crystal, symmetry, theory, theoretical excess of the least direct gap over the band gap by DD-RSH-CAM [eV]
Cs3SbTe3, "R3m, rhombohedral", DD-RSH-CAM with spin-orbit coupling, 0.18
NaAlTe2, I-42d, DD-RSH-CAM with spin-orbit coupling, 0.00
La2ThO4Te, "P4/mmm, tetragonal", DD-RSH-CAM with spin-orbit coupling, 0.04
Li3PO2S2, "P21/c, monoclinic", DD-RSH-CAM, 0.14
CaMgCdN2, P3m1, DD-RSH-CAM with spin-orbit coupling, 0.00
TlSiH2Br, "P21/m, monoclinic", DD-RSH-CAM with spin-orbit coupling, 0.34
Sn2P2Se6, Pc, DD-RSH-CAM with spin-orbit coupling, 0.17
beryllium telluride, "P63mc, hexagonal", DD-RSH-CAM with spin-orbit coupling, 0.82
double perovskite Ba2LuSbO6, -, DD-RSH-CAM with spin-orbit coupling, 0.00
Na3AgCl4, "Pm-3m, cubic", DD-RSH-CAM with spin-orbit coupling, 1.57
RbHSe, Pmc21, DD-RSH-CAM with spin-orbit coupling, 0.00
omeiite (OsAs2), Pnnm, DD-RSH-CAM with spin-orbit coupling, 0.28
PbLaO2Cl, Cmcm, DD-RSH-CAM with spin-orbit coupling, 0.49
Na2CdSnO4, P2/m, DD-RSH-CAM with spin-orbit coupling, 0.03
Hg3SbS4Cl, "R3, rhombohedral", DD-RSH-CAM with spin-orbit coupling, 0.04
AgGaTeSe, "Cc, monoclinic", DD-RSH-CAM with spin-orbit coupling, 0.00